{"formula": "uncovered (110) face of molybdenum", "case": "C atom (in C2H4; bonded to 2 H and C, and to 2 Mo of the surface) of the adsorbed product of the step Et* → CH2=CH2* + H* (earlier: Et is adsorbed alone), θ = 0.89 nm⁻²", "xc": "r2SCAN on r2SCAN+rVV10 geometries", "remark": "the product may have lower forms", "ground-state QTAIM charge of C [e]": -0.38, "Bader charge of C with the core hole (hole charge included) [e]": -1.21, "number of electrons gained by the adsorbate on core-hole formation from Bader analysis, which overestimates the charge transfer": 0.71}
{"formula": "H2O on amorphous Si3N4 (4.3 F and 4.3 NH per nm²)", "case": "adsorbed without dissociation, 0.86/nm²", "xc": "RPBE-D3//r2SCAN+rVV10", "remark": "not checked against measurements; one small patch, and a learned potential made the glass; the surface is metastable, as it has a lower form; at best metastable, as a reacted form is lower in r2SCAN+rVV10", "binding energy to the surface (negative if bound) [eV]": -0.55}
{"formula": "cleavage of the Si-Si bond in the silicon model cluster SiH2(SiH3)-SiH3 by HF assisted by a second HF in water", "case": "3 additional explicit water molecules, 1 M preassociated etchant, direct pathway without adduct formation", "xc": "DLPNO-CCSD(T)/CBS//B3LYP-D4 plus ωB97M-V/SMD solvation", "remark": "this method missed its lab check; the change with temperature is unreliable", "log10 of the Eyring rate constant per bond (s⁻¹) at 80 °C and 1 M preassociated etchant": -8.8}
{"formula": "a-SiO2 (4.1 OH/nm²)", "case": "band of the Si-O stretch of O bonded to Hf and Si (mixed with the Si-O stretch of OH bonded to Si; motion of the slab's own bonds; one mode per cell) at the reacting site before the step O-H* + O-Hf(C5H5)(NMe2)2* → (O)2Hf(C5H5)(NMe2)* + HNMe2 (earlier: HfCp(NMe2)3 binds at O-H and loses NMe2 as HNMe2), simulation cell of 1.5 nm²", "xc": "rev-vdW-DF2", "remark": "one small patch, and a learned potential made the glass", "mean length of the bonds involved in the stretch [Å]": 1.627}
{"formula": "(100) twinning interface in monoclinic ZrO2", "xc": "HSE06", "remark": "not checked against measurements", "E_GB [J m-2]": 0.067}
{"formula": "atomic Cl adsorbed on bare RuAl(110)", "case": "coverage 1.00 per nm²", "xc": "RPBE", "shortest Cl-Ru bond length between adsorbate and surface [Å]": 2.54}
{"formula": "polar orthorhombic (Pca21) Hf0.5Zr0.5O2 with Ti on 6.25% of the cation sites", "case": "(111) thin film, in-plane biaxial strain +3%, one Hf15Zr15Ti2O64 quasirandom supercell, homogeneous ferroelectric switching with the path passing through the tetragonal polymorph", "xc": "HSE06 on r2SCAN+rVV10 geometries", "theoretical bandgap energy (at the transition state) [eV]": 4.8}
{"formula": "zinc-blende Ge0.5Si0.5", "case": "sodium on the silicon site", "xc": "G0W0 from r2SCAN + r2SCAN relaxation energies", "remark": "not converged with the cell's size; not checked against measurements", "transition level ε(0/2−) measured from the VBM [eV]": 0.90}
{"formula": "bare TiN(100)", "case": "surface N atom (bonded to 5 Ti, and to Mo of the adsorbate; level with the adsorbate-free surface's top heavy atom) beside the adsorbed product of the step MoF6 → MoF5* + F*, coverage 0.86 per nm²", "xc": "RPBE ΔSCF on r2SCAN+rVV10 geometries", "remark": "its lab check passed, but had no case like this; the program warned about the relaxation's electronic state; may be in another magnetic state; the product may have lower forms", "N 1s core-level binding energy relative to E_F (calibrated against one experimental peak) [eV]": 396.99, "N 1s chemical shift referenced to the substrate's own N 1s line [eV]": -0.23}
{"formula": "bare AlN(10-10) slab", "case": "etch step SOCl2(g) → Cl (on 1 Al) + SOCl (on 1 Al and 1 N) (SOCl2 breaking its S-Cl bond), in-plane cell area of 0.93 nm²", "xc": "RPBE//r2SCAN+rVV10", "remark": "not checked against measurements", "energy of the product state with respect to the non-interacting reactants [eV]": -3.43}
{"formula": "hafnon (hafnium silicate)", "case": "boron on the oxygen site", "xc": "r2SCAN", "Q_Bader(B), q = +5 [e]": 2.43, "Q_Bader(B), q = +3 [e]": 1.60, "Q_Bader(B), q = +2 [e]": 0.42, "Q_Bader(B), q = +1 [e]": -0.15, "Q_Bader(B), q = 0 [e]": -0.89, "Q_Bader(B), q = -1 [e]": -1.52}
{"formula": "amorphous TiO2 with 4.1 OH per nm²", "case": "HfI4 adsorbed, 1.46 nm² cell", "xc": "transition-state theory on rev-vdW-DF2//r2SCAN+rVV10", "remark": "not checked against measurements; one patch of a glass that a learned potential made", "Arrhenius activation energy of molecular desorption at 250 °C [eV]": 1.72, "log10(k_des/s⁻¹) for molecular desorption at 150 °C": -1.9, "log10(k_des/s⁻¹) for molecular desorption at 250 °C": 2.0, "log10(k_des/s⁻¹) for molecular desorption at 350 °C": 4.7, "log10(k_des/s⁻¹) for molecular desorption at 450 °C": 6.6}